Within DFT-HSE06, Sc4Bi2PSe in No. 123 is found to have a lowest optical phonon frequency at Γ (imaginary shown as negative) of 45.25 cm^-1. TaIrCuIn in No. 216 was studied in vdW-DF-C09, where its ΔHf equals -0.2 eV/atom. LiGaSe2 in Pccm was studied in r2SCAN+D3(BJ), where its ΔHf equals -0.9 eV/atom. ScAl6BN8 in No. 156 was studied in DFT-HSE06, where its theoretical bandgap equals 4.0 eV. TiSeHBr in No. 160 was studied in PBEsol+DMFT, where its largest screened d-shell local moment in the paramagnetic phase equals 0.019 Bohr magnetons and its max. d-shell μ_inst equals 1.517 Bohr magnetons. Within optPBE-vdW, PbAs in No. 12 is found to have a ΔHf of 0.0 eV/atom. C4H6N4O3Se2 in No. 2 was studied in HSE06+D3, where its theoretical minimum direct band gap equals 4.356 eV. Within DFT (LDA), RaCrS2 in P4/nmm (spins ferromagnetic) is found to have a net magnetization of 1.0 μB per atom. NiP in No. 62 (lattice parameters set to RuP values) was studied in SG4, where its theoretical bandgap equals 0.0 eV. PtCoSn in C2/m was studied in DFT (LDA), where its net magnetization equals 0.2 μB per atom. Within DFT-PBEsol, CoNiGe2Si2 in R3m (+3% biaxial strain in the (0001) plane) is found to have a theoretical bandgap of 0.0 eV. α-MoB2 in P6/mmm was studied in DFT (LDA), where its density of electronic states g(E) within roughly 0.2 eV on either side of the Fermi level equals 0.472 states/eV per atom and its ⟨vF⟩ equals 6.683 10⁵ m/s. D022-MgAl3 in I4/mmm was studied in DFT-HSE06, where its cell volume per atom equals 18 A^3/atom. Within DFT-PBEsol, CaFe3O4 in No. 221 (↑↑↓ spin order) is found to have a density of electronic states g(E) within roughly 0.2 eV on either side of the Fermi level of 1.279 states/eV per atom, a degree of spin polarisation around EF of -10.89 %, a highest spin moment of any atom of 3.382 Bohr magnetons and a ΔE vs. the FM-start solution of 168.8 meV per Fe atom. Within rev-vdW-DF2, IrPt in I41/amd (remark: doubtful: it includes the strain energy of another functional's geometry) is found to have a ΔHf of 0.1 eV/atom. Within SevenNet-l3i5 (machine-learned potential), MgTi2Pt9 in No. 123 (remark: without LO-TO splitting) is found to have a highest Γ-point phonon frequency of 268 cm^-1.